Computed values

HSE12 run on (11-20)-oriented Co2Ni7 surface (P-31m), 8.5 Å film (remark: doubtful: the run may have ended in a false, metastable or unconverged electronic or spin state) finished: total magnetic moment per atom = 1.13 μ_B/atom
r2SCAN run on Pt3Ni5 (Cmmm) finished: total magnetic moment per atom = 0.65 μ_B/atom
r2SCAN run on Fe3CoPt4 (P4/mmm), (110) surface, 9.5 Å film finished: total magnetic moment per atom = 1.68 μ_B/atom
r2SCAN run on DyAl3 (Pm-3m), (111) surface, 4.9 Å film finished: total magnetic moment per atom = 1.28 μ_B/atom
rSCAN run on MnZn (Pm-3m) finished: total magnetic moment per atom = 1.92 μ_B/atom
LDA+U run on (010)-oriented Mn2HfWO8 surface (Cmmm), 10.5 Å film (remark: not the ground state) finished: total magnetic moment per atom = 0.67 μ_B/atom
PBEsol run on (110)-oriented MnFe2Ga surface (Fm-3m), 4.0 Å film (remark: not the ground state; doubtful: the run may have ended in a false, metastable or unconverged electronic or spin state) finished: total magnetic moment per atom = 0.76 μ_B/atom
PBEsol+SOC run on (100)-oriented Ti2VSi2 surface (P4/mbm), 6.4 Å film finished: total magnetic moment per atom = 0.38 μ_B/atom
r2SCAN run on CrRuIrGa, (110) film, about 10 Å thick, with V for the outermost Cr finished: total magnetic moment per atom = 0.33 μ_B/atom
r2SCAN run on (101)-oriented Ru4FeGa5 surface (P4/mmm), 11.7 Å film finished: total magnetic moment per atom = 0.31 μ_B/atom
r2SCAN run on FeRhNi2 (I4/mmm), (100) surface, 3.6 Å film finished: total magnetic moment per atom = 1.49 μ_B/atom
EV93 run on Mn3B2 (P4/mbm), (101) surface, 7.7 Å film finished: total magnetic moment per atom = 0.91 μ_B/atom